Computed values

With transition-state theory on rev-vdW-DF2//r2SCAN+rVV10 (no better than guessing on published processes), we obtain for the initial uptake of HfCl4 after the inhibitor acetic acid (100 Pa; a layer with a one-molecule gap in each cell wherever it stays) on amorphous MoO3 surface (4.1 OH nm⁻²) representing the native oxide on Mo relative to the amorphous SiO2 surface (4.1 OH nm⁻²) (at 10 Pa precursor) (remark: this method missed its lab check on sticking probabilities; first steps on ideal surfaces, not a film's selectivity; one patch of a glass that a learned potential made; the slab has a lower form; this approach missed its lab check on selectivity; uptake on SiO2 may be too low; uptake on oxidised Mo is rough) a log10 of the uptake rate on oxidised Mo over that on SiO2 (150 °C) of 1.4.